First-principles data

r2SCAN, against HSE06's band edges run on monoclinic Ga₂O₃, Mg at the Ga position (MgGa) finished: acceptor ionization energy ΔEA from the valence band edge = 1.30 eV, depth ΔE of the deepest defect level from the closer of Ec and Ev = 1.30 eV